| compound | symmetry | system | functional | remark | highest Γ-point phonon frequency [1/cm] |
|---|---|---|---|---|---|
| TiHfC2 | R-3m | on the lattice of TiVC2 | DFT (r2SCAN) | without LO-TO splitting | 858 |
| CaZn5O6 | P31m | - | DFT (r2SCAN) | without LO-TO splitting | 590 |
| CaLiLuIn | F-43m | - | optB86b-vdW | without LO-TO splitting | 274 |
| La2Mn2O3S2 | I4/mmm | - | DFT (r2SCAN) | without LO-TO splitting | 485 |